DFT results

Crystal & Space group & Functional & Result \\
\hline
BaPbSe2 & R-3m, #166 & HSE06 & calculated smallest direct gap 2.267 eV \\
KIBr & C2/m & PBEsol & mean electronic relative permittivity 3.104; long-wavelength refractive index (mean over directions) 1.762 \\